Calculated properties

binary-encounter-Bethe (BEB) theory on Hartree-Fock orbitals with an ωB97M-V threshold gives gaseous RuI(CO)2 (name: dicarbonyliodoruthenium) (remark: not checked against measurements) a σ_ion (total, electron impact, 10 eV) of 0.379 Å².
binary-encounter-Bethe (BEB) theory on G0W0 levels//ωB97X-D3(BJ) predicts that gaseous MoHF3 (name: trifluorohydridomolybdenum) (remark: not checked against measurements) has a σ_ion (total, electron impact, 10 eV) of 0.00431 Å², a σ_ion (total, electron impact, 12 eV) of 0.161 Å², a σ_ion (total, electron impact, 15 eV) of 0.558 Å², a σ_ion (total, electron impact, 20 eV) of 2.10 Å², a σ_ion (total, electron impact, 30 eV) of 4.71 Å² and a σ_ion (total, electron impact, 50 eV) of 7.21 Å².